Simulation summary

According to r2SCAN-L, Ba2TaSnO6 (P4/mmm) has a computed band gap of 0.00 eV. At the MACE-MPA-0+D3(BJ) (machine-learned potential) level, ScInGe2O7 (C2) (remark: doubtful: the cell is unstable against strain in DFT) shows a Hill shear modulus of 48.77 GPa, a Hill-averaged Young's modulus of 130.9 GPa, a νH of 0.342, a longitudinal sound velocity vl (polycrystalline) of 6.459 km/s, a polycrystalline transverse sound velocity of 3.167 km/s and a θD from the mean sound velocity of 451.0 K. At the DFT-r2SCAN level, Pb2Cu2Zr (I4/mmm) (with the lattice vectors of ZrCu2Ge2) shows a lowest optical-branch frequency at the BZ center (negative for an imaginary mode) of -71.87 cm-1. According to DFT-r2SCAN, GaCuSr (P4/nmm) (with the lattice vectors of SrRhGa) has a c-axis resistivity–mean free path product of 38.99 10⁻¹⁶ Ω m². According to rev-vdW-DF2, BSe (R-3m) (P = 0.5 GPa) (remark: without LO-TO splitting) has a top zone-centre optical mode of 1030 cm-1. According to DFT-PBEsol, Mo2WB2 (P4/mbm) has a bulk modulus of 331 GPa. According to PBEsol0, ZrTlLiF6 (P312) (+3% biaxial strain in (0001), no Poisson relaxation) has a computed minimum vertical band gap of 7.832 eV. At the DFT-HSE06 level, Cd3Mg2S4Se (Imm2) (under biaxial strain of +0.75% in the (001) plane) shows a computed band gap of 2.66 eV. According to rev-vdW-DF2, Al2MgSe4 (R-3m) (remark: without LO-TO splitting) has a top zone-centre optical mode of 461 cm-1. According to DFT-PBEsol, Cu8Ru (I4/mmm) (P = 9 GPa) (remark: without LO-TO splitting) has a top zone-centre optical mode of 264 cm-1. At the r2SCAN+rVV10 level, Cd2OSe (Fdd2) shows a computed minimum vertical band gap of 0.250 eV. According to DFT-r2SCAN, Zr2GeTiO8 (I-4) has a ΔHf of -3.17 eV atom⁻¹. According to DFT-PBEsol, Pd3SnSe5 (R3) (remark: without LO-TO splitting) has a top zone-centre optical mode of 211 cm-1. At the HISS level, Cd2Sn2S3Se (Cm) shows an electron band mass of 0.41 mₑ. At the DFT-PBEsol level, NaTlSe2S (Cm) shows a volume of 26.4 Å3/atom. According to DFT (LDA), ZnMgO2 (Pmn21) (under biaxial strain of -0.8% in the (001) plane) has a volume of 11.9 Å3/atom.